{"compound": "Mg2HgZn2O5", "space_group": "R3m", "method": "HSEsol+SOC", "CBM effective mass [mₑ]": 0.32}
{"compound": "NbTaSc2O8", "space_group": "P-1, #2", "method": "LAK", "CBM effective mass [mₑ]": 0.75}
{"compound": "SrSiSO6", "space_group": "P312, #149", "method": "HSE06", "CBM effective mass [mₑ]": 0.58}
{"compound": "Sr6AsP3", "space_group": "Cm", "method": "HSE06", "remark": "doubtful: it relaxed to a cell whose proportions differ from the given one's by over 8%", "CBM effective mass [mₑ]": 0.73}